Computed values

orthorhombic La2CoO4 [Cmce] / r2SCAN+U / La-site V_zz -15.1 ×10²¹ V/m² / lanthanum electric field gradient (EFG) asymmetry parameter 0.29 / La quadrupolar coupling constant C_Q (absolute value) 75.2 MHz / La NQR frequency ν_NQR (highest line) 16.0 MHz / Co-site V_zz -10.5 ×10²¹ V/m² / cobalt electric field gradient (EFG) asymmetry parameter 0.21